Simulation summary

crystal  space group  method  result
CdAu2SiS2Se2  #5  HSE06 hybrid DFT  mean distance from the Au site to its 4 nearest neighbours 2.650 Å
Pb2Te3  #15  HSE06 hybrid DFT  calculated band gap 0.77 eV